At the r2SCAN level, N replacing O in the Mo(110)/m-HfO2(010)/Mo(110) MIM stack (in m-HfO2, 4.4 Å from the outermost atomic plane of the electrode at interface 1, coordinated by 3 Hf, 9.4×10¹³ cm⁻²) (remark: one site in one model) shows a number of electrons transferred from the defect to the electrode (Bader) of -0.25, a nitrogen Bader charge of -1.65 e and a length of the shortest bond formed by the N atom, with Hf of 1.970 Å.

At the PBEsol level, substitutional Y at the Al site in amorphous Al2O3 between two Ru(0001) electrodes (d = 2.4 Å from the electrode's outermost plane, interface 1, 3 O + 2 Ru coordination, 10.5×10¹³ cm^-2) (remark: one site in one model) shows a number of electrons transferred from the defect to the electrode (Bader) of 0.07 and an yttrium Bader charge of 1.93 e.

At the r2SCAN level, V_O in TiN(001)/m-HfO2(010)/TiN(001) with 7.5 additional O/nm² (in m-HfO2, 4.5 Å from the outermost atomic plane of the electrode at interface 2, coordinated by 4 Hf, 9.4×10¹³ cm⁻²) (remark: one site in one model) shows a number of electrons transferred from the defect to the electrode (Bader) of 0.76 and a shortest Hf–Hf interatomic distance across the vacancy of 3.61 Å.

At the r2SCAN level, Ge_Al in an amorphous-Al2O3 stack between Mo(110) electrodes carrying 6.2×10¹⁴ additional O per cm² (2.4 Å from the electrode surface plane at interface 1, coordinated by 5 O, 8.9×10¹³ cm⁻²) (remark: one site in one model) shows a number of electrons transferred from the defect to the electrode (Bader) of -0.25, a length of the shortest bond formed by the Ge atom, with O of 1.840 Å and a germanium Bader charge of 1.48 e.